DFT results

crystal & system & method & remark & result \\
\hline
initially bare amorphous HfO$_2$ surface with O replaced by 2 Br (2.5 per nm²) & recoil ejection of Hf from the surface, kick along the outward normal to the Hf atom, which has 3 Hf-O and 4 Hf-Br bonds to the surface and lies 1.62 Å below the highest atom, 1.19 nm² cell at 0 K, one trajectory after a recoil of 12.24 eV, the departing fragment being the kicked atoms with any ligands that hung on them, less any that have broken away & r2SCAN molecular dynamics & may be off, as the trajectory didn't conserve energy well; a learned potential made the glass & μ of the departing fragment within its integration spheres at 335.92 fs 0.00 Bohr magnetons; μ of the departing fragment within its integration spheres at 434.92 fs 0.00 Bohr magnetons; μ of the departing fragment within its integration spheres at 710.91 fs 0.00 Bohr magnetons; μ of the departing fragment within its integration spheres at 848.9 fs 0.00 Bohr magnetons \\
Si(100)-(2×1), with one F on each dimer atom & recoil ejection of SiF from the surface, kick 50° from the outward normal at a random open azimuth to the group SiF as a whole, which has 3 Si-Si bonds to the surface and whose Si lies 1.51 Å below the highest atom, 1.18 nm² cell at 0 K, one trajectory after a recoil of 7.925 eV, the departing fragment being the kicked atoms with any ligands that hung on them, less any that have broken away & r2SCAN molecular dynamics & may be off, as the trajectory didn't conserve energy well & μ of the departing fragment within its integration spheres at 226.94 fs 0.00 Bohr magnetons; μ of the departing fragment within its integration spheres at 282.51 fs 0.00 Bohr magnetons \\